(001) face of silicon (2×1 structure, rest of the surface covered with H), band of the rock of GeH3 bonded to Ge (2 modes per cell) at the reacting site after the step GeH4(g) → GeH3* + H* (at the two atoms of one dimer (bare Si and bare Ge)), 2.4 nm² cell by PBEsol (remark: not checked against measurements; the product may have lower forms) -> per-cell infrared absorption intensity for light polarized normal to the surface 0.9 km/mol
OH-terminated α-cristobalite SiO₂(101) with 4.9 single Si-OH groups per nm², band of the antisymmetric N-H stretch of NH2 bonded to Hf and N (one mode per cell) at the reacting site after the step O-HfCl3* + N2H4 → O-HfCl2(NHNH2)* + HCl (earlier: HfCl4 binds at O-H and loses Cl as HCl), 1.6 nm² cell by PBEsol (remark: not checked against measurements; the product may have lower forms) -> per-cell infrared absorption intensity for light polarized normal to the surface 4.2 km/mol